Calculated properties

- TiVCl₆ [P-31m, #162]: r2SCAN+U+rVV10 density of states effective mass for electrons 7.0 m_e, CB effective density of states at 300 K 4.7e+20 cm⁻³, ΔE to next CB (same spin) 0.29 eV, mh 33 m_e, valence-band density-of-states effective mass 25 m_e, effective density of states in the valence band at 300 K 3.2e+21 cm⁻³
- Rb₂TlFeO₄ [I-4, #82]: r2SCAN+U density of states effective mass for electrons 0.65 m_e, CB effective density of states at 300 K 1.3e+19 cm⁻³, ΔE to next CB (same spin) 0.94 eV, mh 20 m_e, valence-band density-of-states effective mass 15 m_e, effective density of states in the valence band at 300 K 1.4e+21 cm⁻³
- Rb₂AsBr₅ [I4mm, #107]: r2SCAN+rVV10 density of states effective mass for electrons 1.7 m_e, CB effective density of states at 300 K 5.7e+19 cm⁻³, energy separation to the next conduction band 0.86 eV, mh 2.1 m_e, valence-band density-of-states effective mass 5.5 m_e, effective density of states in the valence band at 300 K 3.2e+20 cm⁻³
- Al₂CO [I-42d, #122]: DFT-r2SCAN density of states effective mass for electrons 0.61 m_e, CB effective density of states at 300 K 1.2e+19 cm⁻³, energy separation to the next conduction band 0.00 eV, mh 1.5 m_e, valence-band density-of-states effective mass 3.8 m_e, effective density of states in the valence band at 300 K 1.9e+20 cm⁻³
- WSb₂O₆ [P2₁, #4]: DFT-r2SCAN density of states effective mass for electrons 3.0 m_e, CB effective density of states at 300 K 1.3e+20 cm⁻³, energy separation to the next conduction band 0.68 eV, mh 1.4 m_e, valence-band density-of-states effective mass 2.4 m_e, effective density of states in the valence band at 300 K 9.3e+19 cm⁻³
- CaAg₂AlF₈ [P2/m, #10]: DFT-r2SCAN density of states effective mass for electrons 10 m_e, CB effective density of states at 300 K 8.5e+20 cm⁻³, ΔE to next CB (same spin) 3.14 eV, energy offset to the CBM of the other spin channel 3.16 eV, mh 14 m_e, valence-band density-of-states effective mass 8.6 m_e
- YbB₄O₇ [Pmn2₁, #31]: DFT-r2SCAN density of states effective mass for electrons 0.66 m_e, CB effective density of states at 300 K 1.3e+19 cm⁻³, energy separation to the next conduction band 0.59 eV, valence-band separation Ev1 − Ev2 0.00 eV
- Ag₂Hf₃OF₁₂ [R-3m, #166]: DFT-r2SCAN density of states effective mass for electrons 0.75 m_e, CB effective density of states at 300 K 1.6e+19 cm⁻³, energy separation to the next conduction band 1.14 eV, mh 27 m_e, valence-band density-of-states effective mass 23 m_e, effective density of states in the valence band at 300 K 2.8e+21 cm⁻³
- Cs4GaCl5 [I4]: r2SCAN+rVV10 density of states effective mass for electrons 3.9 m_e, CB effective density of states at 300 K 2e+20 cm⁻³, energy separation to the next conduction band 0.29 eV, mh 3.1 m_e, valence-band density-of-states effective mass 6.7 m_e, effective density of states in the valence band at 300 K 4.4e+20 cm⁻³
- Li₂TaNbSe₄ [P-6m2, #187]: DFT-r2SCAN density of states effective mass for electrons 1.9 m_e, CB effective density of states at 300 K 6.5e+19 cm⁻³, energy separation to the next conduction band 0.53 eV, mh 0.70 m_e, valence-band density-of-states effective mass 0.68 m_e, effective density of states in the valence band at 300 K 1.4e+19 cm⁻³
- KLiUTe₃ [Cmcm, #63]: r2SCAN+rVV10 density of states effective mass for electrons 6.1 m_e, CB effective density of states at 300 K 3.8e+20 cm⁻³, ΔE to next CB (same spin) 0.00 eV, mh 1.6 m_e, valence-band density-of-states effective mass 1.5 m_e, effective density of states in the valence band at 300 K 4.5e+19 cm⁻³
- Na₂LiAlP₂ [Cmce, #64]: DFT-r2SCAN density of states effective mass for electrons 1.5 m_e, CB effective density of states at 300 K 4.4e+19 cm⁻³, energy separation to the next conduction band 0.04 eV, mh 0.82 m_e, valence-band density-of-states effective mass 2.9 m_e, effective density of states in the valence band at 300 K 1.2e+20 cm⁻³
- rhombohedral Sb₂Se₃ [R-3m, #166]: r2SCAN+rVV10 density of states effective mass for electrons 0.14 m_e, CB effective density of states at 300 K 1.3e+18 cm⁻³, energy separation to the next conduction band 0.75 eV, mh 0.22 m_e, valence-band density-of-states effective mass 0.20 m_e, effective density of states in the valence band at 300 K 2.3e+18 cm⁻³
- MgO [P6₃/mmc, #194]: DFT-r2SCAN density of states effective mass for electrons 0.44 m_e, CB effective density of states at 300 K 7.4e+18 cm⁻³, energy separation to the next conduction band 0.00 eV, mh 2.1 m_e, valence-band density-of-states effective mass 5.2 m_e, effective density of states in the valence band at 300 K 2.9e+20 cm⁻³
- Ca2AgWO6 [P21/c]: DFT-r2SCAN density of states effective mass for electrons 3.0 m_e, CB effective density of states at 300 K 1.3e+20 cm⁻³, ΔE to next CB (same spin) 0.00 eV, mh 3.0 m_e, valence-band density-of-states effective mass 8.4 m_e, effective density of states in the valence band at 300 K 6.1e+20 cm⁻³
- Ag₄MgMo₂Te₈O₂₄ [P1, #1]: r2SCAN+U density of states effective mass for electrons 5.0 m_e, CB effective density of states at 300 K 2.8e+20 cm⁻³, ΔE to next CB (same spin) 0.03 eV, energy offset to the CBM of the other spin channel 0.16 eV, mh 19 m_e, valence-band density-of-states effective mass 7.4 m_e